| formula | symmetry | case | method | remark | result |
|---|---|---|---|---|---|
| amorphous Si₃N₄ with 4.3 NH₂/nm² and 4.3 NH/nm² | - | band of the Si-N stretch of NH2 bonded to Hf and Si (one mode per cell) at the reacting site after the step N-H* + HfCl4 → N-HfCl3* + HCl, cell area 1.2 nm² | r²SCAN+rVV10 | such values missed their lab check in r2SCAN+rVV10; one small patch, and a learned potential made the glass; the product may have lower forms | harmonic frequency ω 760 cm-1; ω_harm (D in place of H) 740 cm-1 |
| InGaZnO4 | P2/m | N on O's site next to a vacancy of Zn, with its cations ordered, on the O site with 2 Ga + 2 Zn neighbours at a mean 2.03 Å, net spin 0 μB at charge -1 and 1 μB at charge -2, in a metastable form at charge -1 | r²SCAN + one-dimensional multiphonon theory with HSE06 coupling | one charge is never the lowest (negative U); a lower electronic state was found; near or past the s-wave limit, so it only shows fast capture; such values missed their lab check badly, and real capture can be far faster | direct nonradiative multiphonon hole capture cross section at room temperature, initial charge state -2 1.5e-14 cm² |
| BH₃ adsorbed on the (111) surface of Ir precovered with 2.5 Me-amd per nm² | - | 1.61 nm² cell, Me-amd: N,N'-dimethylacetamidinate | optB88-vdW//rev-vdW-DF2 | the same calculation in rev-vdW-DF2 missed its lab check on clean surfaces | adsorption energy (negative values indicate binding) -2.37 eV |
| bixbyite In₂O₃ | #206 | B_In defect, In site of C2 symmetry, charge state +3, 1 unpaired electrons, B displaced off the site, carrier scattering excluded, 1×10^20 cm^-3 defects | r²SCAN + T-matrix and Boltzmann transport | this method missed its lab check on dopants that give free carriers; the defect's scattering is probably a little low; leaves out scattering by the defect's spin or reorientation | phonon thermal conductivity degradation (T = 300 K) 28 %; excess thermal resistivity at room temperature 29 m K/kW |
| OH-covered a-Al₂O₃ with 7.2 OH nm⁻² | - | reaction O-H* + WF6 → O-WF5* + HF (first ligand exchange), 1.11 nm² surface cell | ωB97M-V//r²SCAN+rVV10 | not checked against measurements; one patch of a glass that a learned potential made; other bonds change too | energy of adsorption before reaction, with negative values for bound states -1.42 eV; energy change on going from the separated reactants to the separated products -0.93 eV; E(adsorbed products) − E(separated reactants), before desorption -1.46 eV; desorption energy of the gaseous product 0.53 eV |
| CaMgSi₂O₆ glass | - | reaction Si-O + NH3 → Si-NH2 + H-O of one molecule with one Si-O bond, for one 1.7 Å Si–O bond chosen for its low-energy transition state, attacked Si coordinated by 5 O, leaving O by 2 Si, Si–O–Si angle 126° | transition-state theory on r²SCAN+rVV10 | not checked against measurements; a learned potential made the glass; other bonds change too; may be several orders of magnitude too high; the search is unsure in glasses with a metal; rough, as the saddle's unstable mode wasn't resolved; no tunnelling or back reaction | log₁₀ of the pseudo-first-order rate constant per bond in s⁻¹, in equilibrium with gas at 1 bar and 25 °C -15.1 |
| SiO₂/4H-SiC(11-20) interface | - | C atom (bonded to 1 C at 1.57 Å and 3 Si at 1.91 to 1.96 Å; 1.7 Å from the defect's centre; 5.2 Å into the 4H-SiC from the interface) at a Si vacancy (charge +1; spin moment 1 μB; 5.3 Å into the 4H-SiC from the interface) in a stack | HSE06 ΔSCF | atoms' shifts narrowly missed their lab check; one small model of the interface; the mean of any spin-split line; atoms move off their sites | C 1s core-level shift relative to the same atom in the defect-free structure 1.13 eV |
| wurtzite GaN | #186 | Be_Ga–As_N, charge 0, Cs symmetry, local vibrational mode: the 2nd highest of 2, in a phonon gap | DFT-r2SCAN | its lab check passed, but had no case like this | harmonic frequency ω 418 cm-1 |
| Ga₂O₃ in the amorphous phase | - | O atom (bonded to 3 Ga; 3.49 Å from the defect) at interstitial H (charge -1; as a hydroxyl; nearest metals Ga at 2.4 Å, Ga at 2.5 Å, Ga at 2.7 Å, Ga at 2.7 Å and Ga at 2.8 Å) | LAK on r²SCAN geometries | such values missed their lab check; a learned potential made the glass; metals trap two of the electrons | oxygen-17 quadrupolar coupling C_Q 4.24 MHz |
| 2×1-reconstructed Si(100) slab with both atoms of every dimer singly F-terminated | - | surface F atom (bonded to Si, and to Ta of the adsorbate; 0.1 Å above the adsorbate-free surface's top heavy atom) beside intact adsorbed TaCl5, adsorbate coverage of 0.85 per nm² | HSE06 ΔSCF on r²SCAN+rVV10 geometries | its lab check passed, but had no case like this | binding energy E_b of the fluorine 1s level with respect to the vacuum level of the surface without adsorbates (calibrated to one measured line) 692.64 eV |
| reaction Ti(NH3)Cp2* → Ti(NH2)Cp2* + H* on N/Ti-terminated TiN(100) | - | - | rev-vdW-DF2 | this method missed its lab check; the barrier may be far too high, as the path may not begin at the reactant's lowest pose | activation energy (E_a) relative to the adsorbed reactant state 0.78 eV |
| (100) surface of Si₀.₅Ge₀.₅ in the 2×1 reconstruction with one H at each end of every dimer | - | etch step (*Ge)(*Si)(*SiH)GeH + HF(g) → (*Ge)(*SiH)GeHF + *SiH (HF breaking the Ge-Si back bond), reacting Ge (pre-reaction bonds Ge–H 1.54, Ge–Si 2.40/2.46, Ge–Ge 2.44 Å), 2.40 Å bond broken, 1.22 nm² slab cell | r²SCAN+rVV10 | one random arrangement of the alloy | Ge-F distance at the transition state (a bond that the reaction forms) 2.08 Å; Si-H distance at the transition state (a bond that the reaction forms) 1.84 Å; scissile F–H bond length in the transition structure 1.11 angstrom; scissile Ge–Si bond length in the transition structure 3.08 angstrom; lower limit on the imaginary-mode frequency ν_i at the saddle point 587 cm-1 |
| pristine Rh(111) | - | surface Rh atom (bonded to 9 Rh, and to Cl and W of the adsorbate; 0.2 Å above the adsorbate-free surface's top heavy atom) beside intact adsorbed WOCl4, adsorbate coverage of 1.01 per nm² | r²SCAN ΔSCF on r²SCAN+rVV10 geometries | its lab check passed, but had no case like this; partly dissociated, with a bond stretched by over 18%; at best metastable, as a reacted form is lower | Rh 3d5/2 binding energy (referenced to the Fermi level, calibrated to one measured line) 307.06 eV; Rh 3d5/2 CLS relative to the substrate component -0.16 eV; initial-state component of the Rh 3d5/2 binding energy shift with respect to the substrate line -0.28 eV; final-state term of ΔE_B(Rh 3d5/2) relative to the substrate peak 0.12 eV |
| 4H-CSi | - | Fᵢ–Mg_Si, 4H polytype, charge -1, C1 but nearly Cs symmetry, atom: the defect's F, with 1 C and 1 Mg as neighbours | DFT-r2SCAN | the structure changed as it relaxed; further local modes may be missing | C–F–Mg bond angle 152 deg |
| unfunctionalized NiAl(110) | - | ordered monolayer of the thiol C11H24OS (R-SH → RS* + ½ H2, R = 11-hydroxyundecyl), surface density 3.46 molecules per nm², 2 in each cell | optB88-vdW on rev-vdW-DF2 geometries | this kind of calculation missed its lab check; such changes were mostly too negative; noisy by about 0.05 eV | work function shift relative to the uncoated surface -1.45 eV |
| Y-doped monoclinic HfO₂ (P21/c) with Y on 12.5% of cation sites and charge-compensating vacancies on 3.12% of O sites | - | -2% biaxial strain relative to the polar phase's (001) plane, lowest-energy orientation for this phase, one Hf₂₈Y₄O₆₂ SQS cell | DFT (LDA) | not checked against measurements | shortest cell edge in the pseudocubic setting 4.916 angstrom; intermediate edge length of the pseudocubic cell 5.084 angstrom; longest pseudocubic axis 5.336 angstrom |
| gas-phase Cl₂ activation by RhCl₃ through oxidative addition to yield RhCl₅ | - | - | transition-state theory with Eckart tunneling on PBE0-D3(BJ)//ωB97X-D3(BJ) | the same calculation in ωB97M-V missed its lab check on rates; a ground state's spin is unsure; part of the path wasn't followed, so the barrier may be higher; needs a change of spin, so may be far slower; another path, which needs no crossing of spins, may set the rate; may be far slower at low pressure | log10 of the high-pressure rate constant k_∞ (cm³ molecule⁻¹ s⁻¹) on the triplet potential energy surface at T = 100 °C -14.5; log10 of the high-pressure rate constant k_∞ (cm³ molecule⁻¹ s⁻¹) on the triplet potential energy surface at T = 200 °C -14.2; log10 of the high-pressure rate constant k_∞ (cm³ molecule⁻¹ s⁻¹) on the triplet potential energy surface at T = 300 °C -14.0; log10 of the high-pressure rate constant k_∞ (cm³ molecule⁻¹ s⁻¹) on the triplet potential energy surface at T = 400 °C -13.8 |
| unfunctionalized Cu₂O(111) | - | ordered monolayer of the carboxylic acid C5H10O2 (R-COOH → RCOO* + H*, R = butyl, H* on a surface anion), surface density 4.84 molecules per nm², 3 in each cell | r²SCAN+rVV10 on rev-vdW-DF2 geometries | this kind of calculation missed its lab check; such changes were mostly too negative; a non-stoichiometric surface may be more stable; not every molecule is bonded to the surface; protons moved, so the layer isn't quite the equation's product; includes a rearrangement of the surface | ΔΦ (vacuum level shift, no band bending) -1.59 eV |
| clean, distorted cubic TaN(100) surface | - | surface N atom (bonded to 4 Ta, and to Al of the adsorbate; 0.2 Å above the adsorbate-free surface's top heavy atom) beside intact adsorbed AlMe2Cl, adsorbate coverage of 0.65 per nm² | r²SCAN+rVV10 | the thin slab distorts; the surface is metastable, as it has a lower form | shortest N–Ta bond 2.14 angstrom; d_max(N–Ta) 2.33 angstrom; d(N–Al_ads) 1.86 angstrom |
| rutile O₂Ti | #136 | Tc_Ti defect, charge -1, spin 1, about D2h symmetry, nucleus: Ti with 6 O at 1.92 to 1.98 Å, 3.6 Å from the atom with the most spin, mean of 4 alike | DD-PBE0 on HSE06 geometries | not checked against measurements | quadrupole coupling constant eQV_zz/h for titanium-47 12.3 MHz |
| cubic BAs | F-43m | C on As's site next to a vacancy of B, charge -1, C3v symmetry, local vibrational mode: the 2nd highest of 5, mostly of atoms other than the defect's C, 2-fold degenerate, in a phonon gap | HSE06 at r²SCAN's lattice | its lab check passed, but had no case like this; the ground state's spin is unsure; another spin is lower in r2SCAN | harmonic wavenumber for a supercell of 64 lattice sites with single-k-point sampling 571 cm-1 |
| TaSi2 | P6222 | N trapped at a vacancy of Si, N next to 1 Si and 2 Ta, including the vacancy's formation, N taken from NH3 with release of H2, removed Si referred to the pure element | PBEsol on rescaled r²SCAN geometries | not checked against measurements | solution energy E_sol excluding zero-point energy 3.85 eV; energy of solution corrected for zero-point vibrations using r2SCAN frequencies 3.44 eV |
| substitutional defect Al_Se in an unsupported InSe sheet one monolayer thick | - | - | r²SCAN+rVV10+SOC | the same atoms are lower as another defect; such values missed their lab check | (0/+) charge transition level above the VBM 0.59 eV; donor ionization energy (0/+) 1.46 eV; absolute (+1/0) transition level (vacuum level = 0) -5.65 eV |
| InAlP₂:C (P-4m2, [C] = 6.8×10²⁰ cm⁻³, 6.25% of Al sites) | - | long-range-ordered alloy, q = 0 dopant with periodic images, r2SCAN lattice of the undoped host, site point group m, no SOC | TASK on r²SCAN geometries | not checked against measurements; another form is close in energy, and other methods may prefer it | doping-induced shift of the lowest level of the split conduction band edge (minority spin) 0.076 eV; share of the minority-spin CBM spectral weight carried by the lowest split level 48 %; ΔE on doping, 2nd-lowest split CBM level (minority spin) 0.153 eV; host CBM character of the second-lowest CBM-derived minority-spin level 29 % |